Q: What does DFT-LDA give for the (110) surface of Ti3Cu2 (space group I4/mmm) (6.5 Å film)?
A: The DOS within ~0.2 eV of E<sub>F</sub> is 1.062 states/eV per atom.

Task: estimate the r²SCAN result for SrRh<sub>2</sub>B<sub>2</sub>N (space group I4/mmm).
Answer: lattice parameter a 3.850 Å and lattice parameter c 10.16 Å

Q: What does PBEsol+SOC give for the (100) surface plane of UIrSi<sub>3</sub> (space group I4mm) (4.1 Å thin film)?
A: The work function φ is 4.54 eV.

Task: estimate the WC result for the (0001) surface plane of IrZn<sub>2</sub>Ge (space group P6<sub>3</sub>/mmc) (8.2 Å thin film) (remark: doubtful: it includes the strain energy of another functional's geometry).
Answer: E<sub>surf</sub> 1.20 J m-2

Q: What does HSE give for the (010) surface plane of Rb<sub>2</sub>CuVS<sub>4</sub> (space group Fddd) (9.9 Å thin film)?
A: The E<sub>vac</sub> − E<sub>CBM</sub> is 3.47 eV.

Task: estimate the MACE-MPA-0 (machine-learned potential) result for BaSr<sub>2</sub>Ag<sub>3</sub>O<sub>6</sub> (space group C2/m).
Answer: bulk modulus B<sub>0</sub> 79 GPa

Q: What does r2SCAN+rVV10 give for the neutral sulfur vacancy (site 4 of 6) in TiSn<sub>3</sub>S<sub>6</sub>Se<sub>2</sub> (space group P3m1) (36 atoms/cell) (remark: doubtful)?
A: The theoretical widest gap in the density of states around E<sub>F</sub> is 0.461 eV.

Q: What does HSE give for the (110) surface of Sr2AuSb (space group Fm-3m) (11.0 Å film)?
A: The theoretical energy band gap is 0.67 eV.